Task: estimate the DFT-HSE06 result for spinel Sn3N4 [No. 227].
Answer: calculated direct band gap 1.648 eV
In the lab, Sn3N4 (Fd-3m) shows a band gap of 1.55 eV (γ, spinel).